DFT results

According to ωB97X-D3(BJ), the product complex of the gas-phase ligand exchange Cu(iPr-amd) + Al(C2H5)3 → Cu(C2H5) + Al(iPr-amd)(C2H5)2 (singlet; iPr-amd: N,N'-diisopropylacetamidinate) has an Al-N internuclear distance for the bond formed in going from reactants to products of 1.92 angstrom and a MBO(Al–N) for the bond formed during the reaction of 1.39.

At the PBEsol on rescaled r2SCAN geometries level, a single Cl atom inserted into amorphous Ta$_{75}$Si$_{25}$ (in one cell, at the highest saddle of the easiest endless path, with nearby atoms Ta 2.31, Si 2.52, Ta 2.54, Ta 2.68, Ta 2.71 Å away, without zero-point energy) (remark: not checked against measurements; a most stable site has a host atom moved to another place, and a lower one may have been missed; for H in metallic glasses such barriers are mostly above the measured ones; a learned potential made the glass) shows an activation energy for diffusion Q$_{d}$ of 2.16 eV.

According to hybrid DFT (HSE06), an O vacancy holding one H in amorphous In-Al-Zn oxide (In:Al:Zn = 3:1:2) (remark: a learned potential made the glass; not checked against measurements; leaves out levels buried in the valence band; some of its traps are shallow in r2SCAN, and may ionise in a larger cell) has a standard deviation across sites of the occupied Kohn–Sham defect state energy, in the -1 charge state of 0.26 eV.

At the r2SCAN+rVV10 level, a 2-atom platinum cluster adsorbed on θ-TaN(0001) whose next N sites are all filled by NH (most stable cluster geometry obtained, surface reaction not included) (remark: this method missed its lab check; rests on an intact structure that is metastable against reacting with the surface; the program warned about an electronic state; the slab's magnetism may be an artefact; an idealized termination) shows an average adatom–adatom binding energy per atom of the cluster, isolated-adatom reference (positive = attractive) of 0.91 eV, an energy cost of splitting off one atom as an isolated adatom of 1.81 eV, an excess energy per atom relative to the bulk metal of 3.21 eV and an average energy per atom needed to remove all atoms of the cluster from the surface to vacuum as free atoms of 2.90 eV.

At the DFT (r2SCAN) level, Cl diffusion along the Σ3 (112)[1-10] symmetric tilt grain boundary in fcc Cu (remark: this method missed its lab check) shows an energy penalty for substitutional occupancy by Cl relative to its most stable state there of 0.00 eV, a ΔE(Cl_Cu–V_Cu) vs. the lowest-energy Cl configuration there of 0.23 eV and an interstitial or interstitialcy Cl defect energy, with the most stable Cl state there as zero of 0.67 eV.

According to hybrid DFT (HSE06), O vacancy near the amorphous La$_{2}$O$_{3}$/amorphous SiO$_{2}$ interface (d = 1.5 Å from interface 2 into a-SiO$_{2}$, first shell 1 La / 2 Si) (remark: one site in one model; includes a wider rearrangement of the stack; not converged with the cell's size; this method missed its lab check; includes rebonding) has an optical (vertical) transition level ε$_{opt}$(+1→+2) with respect to the valence band maximum of amorphous La$_{2}$O$_{3}$ of -0.17 eV, an ionic relaxation energy in charge state +2 after a vertical transition from charge state +1 of 2.58 eV and a ΔQ = (Σ m$_{i}$ ΔR_i²)^½ between charge states +2 and +1 of 10.2 amu^½ Å.

At the rev-vdW-DF2 level, cyclo[CH$_{2}$CH$_{2}$CH$_{2}$CH$_{2}$CH$_{2}$CH$_{2}$CH$_{2}$CH]* + * → cyclo[CH$_{2}$CH$_{2}$CH$_{2}$CH$_{2}$CH$_{2}$CH$_{2}$CHCH]* + H* over Ir(100) shows a transition-state C–H bond length for the bond being broken of 1.45 angstrom, an absolute value of the transition-state imaginary frequency, frozen slab of 764 cm^-1, a net atomic Bader charges summed over the adsorbate in the transition state of 0.06 e and a zero-point energy correction to the forward activation energy of -0.12 eV.

According to DFT (PBEsol), the band of the bend of OH bonded to Si (mixed with the Si-O stretch of OH bonded to Si; one mode per cell) at the reacting site after the step H2O(g) → OH* + H* (at the two atoms of one dimer (bare Si and bare Si)) on (2×1) reconstruction of clean Si(001) (A$_{cell}$ = 2.4 nm²) (remark: the product may have lower forms) has a harmonic vibrational wavenumber ν̃ of 777 cm^-1.

According to r2SCAN + T-matrix and Boltzmann transport, Sr at the Ga position (Sr$_\text{Ga}$) in ZnInGaO$_{4}$ in R3m, No. 160 (ordered structure, charge state -1, phonon-carrier scattering neglected, defect concentration 1×10²⁰ cm⁻³, directionally averaged) (remark: this method missed its lab check on dopants that give free carriers; the real, disordered material conducts heat much less well) has a phonon thermal conductivity at 300 K with the defect's mass mismatch but unchanged force constants of 23.8 W/mK.

According to r2SCAN+rVV10, ferroelectric orthorhombic (Pca2_1) Hf$_{0.5}$Zr$_{0.5}$O$_{2}$(111) sandwiched between short-circuited Pt(111) electrodes (6 cation planes thick, ordered alloy, fcc Pt strained to fit the film, abrupt single-domain model, polarization counted from cubic fluorite, with Ta in place of all the outermost cations and 1/2 O added for each outermost cation at its top interface, polarized toward the top interface, at the interface that the polarization points away from) (remark: not checked against measurements; an electrode reconstructed) has a number of contacts per unit area between film Zr and electrode Pt atoms of 8.8 per nm², a shortest contact distance between film Zr and electrode Pt atoms of 3.08 angstrom and a mean contact distance between the film's zirconium and the electrode's platinum atoms of 3.33 angstrom.

At the ωB97M-V//r2SCAN+rVV10 level, the etch reaction CuCl(s) + CF3COOH(g) → Cu(CF3COO)(g) + HCl(g) of bulk crystalline CuCl in F-43m (remark: only r2SCAN+rVV10 has a lab check's verdict) shows an energy of the overall reaction per atom removed of 2.89 eV.

According to r2SCAN-D4//ωB97X-D3(BJ), the ligand exchange Sb(N(CH$_{3}$)$_{2}$)3 + Al(CH$_{3}$)$_{3}$ → Sb(N(CH$_{3}$)$_{2}$)2(CH$_{3}$) + Al(N(CH$_{3}$)$_{2}$)(CH$_{3}$)$_{2}$ in the gas phase (remark: not checked against measurements) has a Δ‡H at 298 K (singlet PES, referenced to separated reactants) of -24.8 kJ/mol.